Compound	Symmetry	Method	Result
Co-Rh compound Co3Rh2	C2/m, no. 12	r2SCAN	nearest-neighbour Co–Rh distance 2.54 Å
Sc-Zn-Sn compound Sc2ZnSn2	P4/mbm, no. 127	r2SCAN	Im ε_inter at ħω = 0.5 eV 60; Im ε_inter at ħω = 0.75 eV 38; Im ε_inter at ħω = 1 eV 28; Im ε_inter at ħω = 1.25 eV 25; Im ε_inter at ħω = 1.5 eV 23; Im ε_inter at ħω = 2 eV 26